Simulation summary

formula & system & functional & remark & E(+2/+1) − E$_V$, with E$_V$ of amorphous La$_2$O$_3$ [eV] \\
\hline
V_O near the a-La$_2$O$_3$/a-SiO$_2$ interface & 1.8 Å into the amorphous La2O3 from interface 1 & hybrid DFT (HSE06) & one site in one model; a metastable level; the glass itself may hold the carrier; the defect moves or rebonds away from this site; a nearby site is lower; a lower state of another sort isn't counted; a lower structure may be missing; this method missed its lab check & 4.52 \\